Calculated properties

Compound	Space group	System	Functional	Remark	Result
F-doped (20$\bar{2}$1)[1$\bar{2}$10] symmetric tilt GB in hcp Ru	-	most stable interstitial site, one solute atom per 0.72 nm²	r²SCAN	this method missed its lab check	E$_{seg}$ vs. substitutional solute in bulk Ru (E$_{seg}$ < 0: segregation favored) -0.33 eV
ferroelectric orthorhombic hafnium oxide	-	pair made of interstitial H and Hf-site Ta, charge -3, spin 1/2, about C1 symmetry, nucleus: O with 3 Hf at 2.03 to 2.13 Å, 3.26 Å from the atom with the most spin	r2SCAN on HSE06 geometries	the electron may be partly the host's own; in a test radical the isotropic part was over 25% off the all-electron value	¹⁷O isotropic hyperfine coupling constant -11.2 MHz; anisotropic ¹⁷O hyperfine coupling constant b (A∥ = a + 2b) -2.18 MHz
orthorhombic (Pca2_1) Hf$_{0.5}$Zr$_{0.5}$O$_{2}$(001) ferroelectric capacitor with Zr-terminated ZrB$_{2}$(0001) electrodes at zero bias	-	8 cation planes thick, ordered alloy, AlB2-type ZrB2 strained to fit the film, abrupt single-domain model, polarization counted from cubic fluorite, polarized from bottom to top, with one O moved from the film's outermost layer into the electrode at the bottom interface, one per 79 Å², neutral cell	r2SCAN+rVV10	not checked against measurements; the film became distorted at an interface	shortest vacancy–Zr distance after geometry optimization 2.15 Å; shortest vacancy–O distance after geometry optimization 2.59 Å; shortest vacancy–Hf distance after geometry optimization 2.11 Å; optimized distance between the moved O and the nearest Zr atom 1.99 Å; optimized distance between the moved O and the nearest B atom 1.44 Å
heavily Bi-doped diamond (Fd-3m, doping concentration 5.5 × 10²¹ cm⁻³, 3.12% of C lattice sites)	-	periodic array of neutral dopants, at the undoped r2SCAN lattice, no spin-orbit coupling	TASK on r2SCAN geometries	not checked against measurements; its carriers are neither clearly free nor bound	change in energy with doping of the lowest level arising from valence band edge splitting -1.799 eV; spectral weight in the lowest-energy level arising from valence band edge splitting 22 %; doping-induced shift of the second-lowest VBM-derived level 0.555 eV; spectral weight of the second-lowest sublevel of the split valence band edge 67 %
amorphous InGaZnO_x (In/Ga/Zn molar ratio 1/4/1)	-	O atom (bonded to 1 In and 2 Ga; 2.97 Å from the defect) at an O vacancy (charge 0; the missing O was bonded to 3 Ga; nearest metals Ga at 1.5 Å, Ga at 1.7 Å, Ga at 2.5 Å, Ga at 3.3 Å and Ga at 3.5 Å)	r²SCAN	such values missed their lab check; a learned potential made the glass	NQCC C_Q for ¹⁷O 5.20 MHz; EFG asymmetry parameter η 0.65
gas-phase dissociative ionization e⁻ + GaMe2(OAc) → GaMe(OAc)⁺ + CH3 + 2 e⁻	-	-	CCSD(T)//ωB97X-D3(BJ)	not checked against measurements	thermodynamic energy threshold E$_{thr}$ at 0 K 9.73 eV
alpha-quartz SiO2	P3221	N on O's site next to interstitial Li, charge -1, spin 1/2, about C1 symmetry, nucleus: O with 2 Si at 1.60 to 1.66 Å, 1.66 Å from the atom with the most spin	HSE06	this charge is never the stable one	¹⁷O isotropic hyperfine coupling constant -74.4 MHz; anisotropic ¹⁷O hyperfine coupling constant b (A∥ = a + 2b) -3.24 MHz; ¹⁷O NQCC -5.86 MHz; EFG asymmetry parameter η 0.12; atomic spin population (Voronoi partitioning) 0.034 electrons; PAW-sphere s spin population of the atom 0.008 electrons
baddeleyite (zirconia)	-	pair made of interstitial O and Zr-site Hf, charge +1, spin 1/2, about C1 symmetry, nucleus: Hf with 8 O at 2.04 to 2.81 Å, part of the defect, 2.81 Å from the atom with the most spin	r2SCAN on HSE06 geometries	this charge is never the stable one	atomic spin population (Voronoi partitioning) -0.001 electrons
gaseous RhClF2	-	-	ωB97M-V//ωB97X-D3(BJ)	the singlet is spin-contaminated, so the true gap may be twice this	singlet energy relative to the triplet 35.9 kJ/mol
amorphous In-Ga oxide (In:Ga = 1:1)	-	In atom (with a share of the trapped electrons; neighbours O at 2.08, 2.11 and 2.27 Å; nearest metal Ga at 2.65 Å; 1.47 Å from the defect) at an O vacancy with one H 3.3 Å away (charge -1; as H on metal; the missing O was bonded to 1 In and 2 Ga; the metals nearest to the vacant site are In at 1.5 Å, Ga at 1.7 Å, Ga at 2.7 Å, Ga at 3.5 Å and In at 3.7 Å)	r²SCAN	such values missed their lab check, which had only other elements; a learned potential made the glass; metals trap two of the electrons, and in HSE06 such forms are almost never as stable as charge +1	C_Q(¹¹⁵In) -421 MHz; EFG asymmetry parameter η 0.85
Si-terminated bare CoSi$_{2}$(111) surface (outermost trilayer Si-Co-Si)	-	surface Co atom (bonded to 7 Si, and to Br of the adsorbate; 0.5 Å below the adsorbate-free surface's top heavy atom; one of 2 alike) beside intact adsorbed TiBr4, coverage 0.91 per nm²	r2SCAN+rVV10	partly dissociated, with a bond stretched by over 18%; at best metastable, as a reacted form is lower	shortest Co–Si bond length 2.27 Å; longest Co-Si bond distance 2.38 Å; distance from surface Co to the bonded Br atom of the adsorbate 2.66 Å
the reaction Ir(MeCp)(cod)* → Ir(cyclo[CCH2CH2CHCHCH2CH2CH])(MeCp)* + H* on Ir(211) precovered with 7.7 CO per nm²	-	1.82 nm² cell, cod: 1,5-cyclooctadiene	harmonic transition-state theory on r2SCAN+rVV10//rev-vdW-DF2	the same calculation in rev-vdW-DF2 missed its lab check on clean surfaces' barriers; may be too fast, as any rise to the separated fragments isn't counted	log10 k$_{fwd}$ (s⁻¹) at 200 °C 3.2; log10 k$_{fwd}$ (s⁻¹) at 300 °C 4.5; log10 k$_{fwd}$ (s⁻¹) at 400 °C 5.4; log10 of the unblocked reaction probability per gas-surface encounter at 300 °C (no blocking by the layer) 0.0